Compound, Space group, Method, Remark, ΔEf [eV atom⁻¹]
MoNiSi2, P4/nmm, PBEsol, -, -0.56
SrYGa4, I-4m2, r²SCAN+SOC, -, -0.63
LaScV2O8, I-4m2, PBEsol, -, -2.98
Au2HgSnSSe3, Cm, PET-OMAD-S (machine-learned potential), -, -0.10
Pb2CdS2Se, P-3m1, optB88-vdW, -, -0.64
ScGaSb2S6, Pm, r2SCAN, doubtful: it relaxed to a cell whose proportions differ from the given one's by over 8%, -0.85
Ti2Pd3Ag, P4mm, r2SCAN, -, -0.52
Pd2B, Pnnm, r²SCAN+SOC, -, -0.28
Ag2CaSnCl6, R3, vdW-DF3-opt2, -, -1.35
Ba2HfZrN4, I-4, LDA, doubtful: it includes the strain energy of another functional's geometry, -1.56
Ni5AsTe2, I4/mmm, vdW-DF-cx, doubtful: it includes the strain energy of another functional's geometry, -0.21
LiAgAl2S4, I-4, r2SCAN, -, -1.22
ordered MnS0.75Se0.25, Cm, HSE06, not the ground state, -1.11
CsKS, R-3m, LDA, -, -1.15
TiNb2Al9, P-3m1, LDA, -, -0.32
Ti2Mo2S5Te3, P3m1, HSE06+D3(BJ), -, -0.92
BaCaTe2, R-3m, LDA, doubtful: it includes the strain energy of another functional's geometry, -1.69
HfSSe, P-3m1, OFR2, doubtful: it includes the strain energy of another functional's geometry, -1.59
YCuHfS4, Imma, r2SCAN, -, -1.71
Hf2SbS, R3m, HSE06, -, -0.95
Si5C3Ge2, I-4m2, r2SCAN, -, 0.18
ZrTiSi2, P21/m, PBEsol, -, -0.91
CsCd2BO3BrCl, R3, rSCAN, doubtful: it includes the strain energy of another functional's geometry, -1.85
MgY2HfO6, R-3, HSE06, -, -3.43
Ti4WCo3, P4/mmm, r2SCAN, -, -0.20
MgScCu2, Fm-3m, rSCAN, -, -0.20
Tl4SiGe3P4, Cm, r²SCAN+SOC, -, 0.13
Zr5S2Se6Te2, P3m1, HSE06, doubtful: it includes the strain energy of another functional's geometry, -1.47
Au2AlGaSSe3, P1, PBEsol, -, -0.41
RhCu7, Fm-3m, PBEsol, -, 0.01
Li3SeO4F, P-43m, PBEsol, -, -1.72
Lu3Al, Pm-3m, PBEsol, -, -0.20